DFT results

With revTPSS, we obtain for MnSe (P63/mmc) a largest on-site spin moment of 4.074 μ_B.
With r2SCAN+rVV10, we obtain for Ti2Mo2C3N (R-3m) a ΔHf of -0.79 eV per atom.
With r²SCAN, we obtain for Y2Ag4In3 (P-3m1) a N(E) within ~0.2 eV of EF of 0.306 states/eV per atom.
With PBEsol, we obtain for SrCu2O2 (I41/amd) an average electron effective mass of 0.28 mₑ.
With evGW@r2SCAN, we obtain for TlAgCdS2 (P2/c) a calculated minimum direct energy gap of 2.720 eV.
Calculations on Ru4Co2MnNi (Amm2) with PBEsol yield a lowest zone-center optical phonon frequency (negative if imaginary) of 107.4 cm⁻¹.
With N12, we obtain for Fe4Co3Pt (I4/mmm) a N(E) within ~0.2 eV of EF of 0.995 states/eV per atom, a near-EF spin polarization of -70.75 % and a largest on-site spin moment of 2.648 μ_B.
With PET-MAD-S 1.6+D3(BJ) (machine-learned potential), we obtain for In2TeSe (P-6m2) (P-6m2 order with 0% unlike pairs) a ΔHf of -0.55 eV per atom.